Computed values

HgO₆Rb₂Se₂ (space group R-3m, no. 166) by r²SCAN → 298 K rms displacement ⟨u_c²⟩^(1/2) of oxygen atoms 0.154 Å, 298 K rms displacement ⟨u_⊥c²⟩^(1/2) of oxygen atoms 0.153 Å
B₂CaHfO₆ (space group R-3, no. 148), at 300 K by r²SCAN → a-axis lattice thermal conductivity of a single 100 nm grain 5.2 W/m-K, b-axis lattice thermal conductivity of a single 100 nm grain 5.2 W/m-K, grain-interior phonon thermal conductivity parallel to c at 100 nm grain size 2.7 W/m-K